compound, space group, theory, width of the hyperbolic range of photon energy [eV], chroma C*, lightness L*, redness a*, yellowness b*, least plasma energy over polarisations [eV]
Mo5Nb3, "Im-3m, No. 229", r2SCAN, 0.00, 1, 81.3, -1, 0.0, 7.74